{"formula": "Ta2AsP", "sg": "Imm2", "case": "neutral As vacancy, 36-atom cell, from the pure elements", "xc": "PBE", "E_f [eV]": 3.76}
{"formula": "NaCd3", "sg": "Fm-3m", "xc": "PBE", "length of lattice vector a [Å]": 7.213}
{"formula": "TiSi3C4", "sg": "P3m1", "case": "(11-20) slab, 4.7 Å thick film", "xc": "r2SCAN", "work function φ [eV]": 4.67}
{"formula": "rock salt silver chloride", "sg": "Fm-3m", "case": "(001) slab, 10.9 Å thick film", "xc": "r2SCAN+rVV10", "ionization energy [eV]": 5.78, "measured": "AgCl (Fm-3m): ionisation energy 7.55 eV (UPS)"}
{"formula": "Ga5N2P2As", "sg": "R3m", "xc": "PBE", "average DOS within approximately ±0.4 eV of the Fermi level [states/eV per atom]": 0.070}
{"formula": "manganese phosphide", "case": "slab cut parallel to the (001) plane, about 9 Å thick, with arsenic in place of the outermost phosphorus", "xc": "PBEsol", "remark": "doubtful: the cells may be in different spin or electronic states, so their differences needn't come from the stated change", "work function φ [eV]": 4.92}
{"formula": "ordered Mg0.5Zn0.5Se", "sg": "P63mc", "case": "(10-10) slab, 3.6 Å thick film", "xc": "PBE", "calculated E_g [eV]": 2.44}
{"formula": "Pd4Se", "sg": "P-421c", "case": "(001) slab, 11.3 Å thick film", "xc": "r2SCAN", "average DOS within approximately ±0.2 eV of the Fermi level [states/eV per atom]": 0.580}
{"formula": "ordered AlP0.25As0.75", "sg": "Cm", "case": "(010) slab, 9.9 Å thick film", "xc": "PBE0@PBE", "calculated E_g [eV]": 3.02}
{"formula": "LiNb2O5", "sg": "Pmmn", "case": "(010) slab, 6.1 Å thick film", "xc": "PBE", "remark": "doubtful", "average DOS within approximately ±0.2 eV of the Fermi level [states/eV per atom]": 0.253}
{"formula": "Si2GeO6", "sg": "C2", "xc": "HSE06@PBE", "calculated largest energy gap near the Fermi level [eV]": 6.690, "calculated HOMO-LUMO gap [eV]": 6.690}
{"formula": "Fe6CoPt", "sg": "P4/mmm", "case": "neutral Co vacancy, 32-atom cell, from the pure elements", "xc": "PET-OMat-S (machine-learned potential)", "E_f [eV]": 1.84}
{"formula": "2H-tungsten ditelluride", "sg": "P63/mmc", "case": "isolated sheet, 2-layer", "xc": "revPBE", "ionization energy [eV]": 4.44}
{"formula": "Hf2TiVO8", "sg": "P1", "case": "neutral V-on-Hf antisite (site 2 of 2), 36-atom cell", "xc": "PBEsol", "remark": "doubtful: it relaxed to a cell whose proportions differ from the given one's by over 8%", "net μ_spin per cell [μB]": 4, "highest spin magnetic moment among all atomic sites [μB]": 0.737}
{"formula": "GeSSe", "sg": "P3m1", "case": "neutral missing sulfur atom (site 2 of 2), supercell of 24 atoms", "xc": "LAK", "remark": "doubtful", "net μ_spin per cell [μB]": 0.262, "highest spin magnetic moment among all atomic sites [μB]": 0.040}
{"formula": "1T-titanium diselenide", "sg": "P-3m1", "case": "neutral missing titanium atom, in the selenium-rich limit, using a cell of 27 atoms", "xc": "PBE+D3(BJ)", "E_f [eV]": 2.10}
{"formula": "ordered Sn0.5Si0.5C", "sg": "P3m1", "case": "antimony dopant on a tin site (site 1 of 2), 1 in every 8 substituted", "xc": "PET-MAD-S 1.6 (machine-learned potential)", "substitutional energy [eV]": 0.32}
{"formula": "TiNiGe2", "sg": "Pmn21", "case": "(100) slab, 5.8 Å thick film", "xc": "PBEsol", "work function φ [eV]": 4.52}
{"formula": "cubic lead fluoride", "case": "(111) slab, 3.5 Å thick film", "xc": "PBE", "surface energy γ [J m⁻²]": 0.29}
{"formula": "HfPtGe2", "sg": "Pmn21", "xc": "PBE", "heat of formation [eV/atom]": -0.49}
{"formula": "ZrAsBr", "sg": "P3m1", "case": "isolated sheet, 2-layer", "xc": "PBEsol", "remark": "doubtful", "electron affinity (EA) [eV]": 5.11}
{"formula": "CuInAl", "sg": "F-43m", "case": "(110) slab, 4.3 Å thick film", "xc": "PBE", "remark": "doubtful", "average DOS within approximately ±0.2 eV of the Fermi level [states/eV per atom]": 0.441}
{"formula": "TiRuO4", "sg": "I41md", "case": "(110) slab, 4.6 Å thick film", "xc": "PBEsol", "average nearest-neighbour interatomic distance [Å]": 1.819, "slab thickness between the outermost nuclei [Å]": 4.314, "smallest interatomic separation [Å]": 1.798}
{"formula": "BaGe5", "sg": "Imma", "case": "As substituting for Ge (site 1 of 3), 10% As", "xc": "vdW-DF-cx", "average DOS within approximately ±0.4 eV of the Fermi level [states/eV per atom]": 0.323}
{"formula": "SiO2", "case": "(100) film, about 8 Å thick, with S for the outermost O", "xc": "PBE+D3(BJ)", "electron affinity (EA) [eV]": 3.68}
{"formula": "ordered AlP0.2As0.6Sb0.2", "sg": "R3m", "xc": "PET-MAD-S 1.6+D3(BJ) (machine-learned potential)", "elastic stiffness coefficient c44 [GPa]": 34.06, "Hill-averaged Poisson ratio": 0.266, "estimated Vickers hardness (empirical correlation) [GPa]": 5.671, "longitudinal sound speed in the polycrystalline material [km/s]": 5.676, "transverse acoustic velocity v_T in polycrystalline form [km/s]": 3.207, "elastic-constant Debye temperature T_D [K]": 371.8}
{"formula": "W2Mo", "sg": "Fmmm", "case": "(001) slab, 13.4 Å thick film", "xc": "r2SCAN", "average DOS within approximately ±0.2 eV of the Fermi level [states/eV per atom]": 0.553}
{"formula": "TiPdSi2", "sg": "P21/m", "xc": "PBE", "average DOS within approximately ±0.2 eV of the Fermi level [states/eV per atom]": 0.331}
{"formula": "indium monosulfide", "sg": "P63/mmc", "case": "isolated sheet, 3-layer", "xc": "HSE06@PBE", "calculated lowest direct band-gap energy E_dir [eV]": 1.870, "measured": "bulk InS (β, orthorhombic): smallest direct gap 2.58 eV"}
{"formula": "Sr2CaO3", "sg": "P-3m1", "case": "nitrogen dopant on an oxygen site (next to 3 Ca and 3 Sr), -2.4% (0001) biaxial strain ({111} of the parent cubic lattice), 8.33% N-doped", "xc": "revPBE", "calculated largest energy gap near the Fermi level [eV]": 2.520, "calculated HOMO-LUMO gap [eV]": 0.000}
{"formula": "ordered Al0.25In0.25Ga0.5Sb", "sg": "P-42m", "xc": "PBEsol", "mean atomic volume [Å^3/atom]": 30.2}
{"formula": "Zr2Ti2VN5", "sg": "Immm", "case": "(010) slab, 8.8 Å thick film", "xc": "PBE", "remark": "not the ground state", "average DOS within approximately ±0.2 eV of the Fermi level [states/eV per atom]": 0.526, "DOS spin polarization near E_F [%]": 6.90, "highest spin magnetic moment among all atomic sites [μB]": 1.224}